Simulation summary

Q: What does r2SCAN give for AgInS2 (space group P3m1, #156)?
A: The density is 4.787 g/cm³, the average nearest-neighbor distance ⟨dNN⟩ is 2.461 Å, the lattice parameter along the a axis is 4.112 Å, the cell parameter along the c axis is 6.793 Å and the average distance from the S site to its 4 nearest neighbors is 2.531 Å.
Measurements on AgInS2 (chalcopyrite, I-42d) find a density of 5 g/cm³ (low-temperature form).

Q: What does r2SCAN give for LaMg2Zn2 (space group I4/mmm, #139)?
A: The density is 4.601 g/cm³, the average nearest-neighbor distance ⟨dNN⟩ is 2.787 Å, the lattice parameter along the a axis is 4.375 Å, the cell parameter along the c axis is 12.00 Å and the average distance from the La site to its 16 nearest neighbors is 3.525 Å.

Task: estimate the r2SCAN result for Hf2Zr3VN6 (space group P-62m, #189).
Answer: density 9.248 g/cm³, average nearest-neighbor distance ⟨dNN⟩ 2.236 Å, lattice parameter along the a axis 5.391 Å, cell parameter along the c axis 5.462 Å and average distance from the V site to its 6 nearest neighbors 2.225 Å

Q: What does HSE06 give for BaInSnH (space group P3m1, #156)?
A: The density is 5.774 g/cm³, the average nearest-neighbor distance ⟨dNN⟩ is 2.374 Å, the lattice parameter along the a axis is 4.768 Å, the cell parameter along the c axis is 5.433 Å and the average distance from the Sn site to its 3 nearest neighbors is 2.846 Å.

Q: What does r2SCAN give for CaTa2O6 (space group P-31m, #162)?
A: The density is 6.874 g/cm³, the average nearest-neighbor distance ⟨dNN⟩ is 2.038 Å, the lattice parameter along the a axis is 5.288 Å, the cell parameter along the c axis is 4.966 Å and the average distance from the Ca site to its 6 nearest neighbors is 2.409 Å.

Task: estimate the PBEsol result for Co4AgRuAl4 (space group P2/m, #10).
Answer: density 7.125 g/cm³, average nearest-neighbor distance ⟨dNN⟩ 2.485 Å, lattice parameter along the a axis 4.689 Å, length of lattice vector b 2.751 Å, cell parameter along the c axis 10.09 Å and angle β between the conventional lattice vectors a and c 98.27 deg

Q: What does r2SCAN give for TiLi2 (space group P6/mmm)?
A: The density is 2.018 g/cm³, the average nearest-neighbor distance ⟨dNN⟩ is 2.493 Å, the lattice parameter along the a axis is 4.851 Å, the cell parameter along the c axis is 2.493 Å and the average distance from the Li site to its 11 nearest neighbors is 2.889 Å.

Q: What does r2SCAN give for Ge3Pb2C3 (space group Fmm2, #42)?
A: The density is 7.917 g/cm³, the average nearest-neighbor distance ⟨dNN⟩ is 2.148 Å, the lattice parameter along the a axis is 7.192 Å, the length of lattice vector b is 7.415 Å, the cell parameter along the c axis is 10.51 Å and the average distance from the Pb site to its 3 nearest neighbors is 2.327 Å.